rev-vdW-DF2 gives N absorbed interstitially just under the (111) surface of Rh (1.8 N nm⁻², minimum-energy site for 2.15 Å ≤ depth ≤ 4.3 Å) a largest displacement of a host atom of 0.14 Å and a strain energy of the host lattice of 0.64 eV.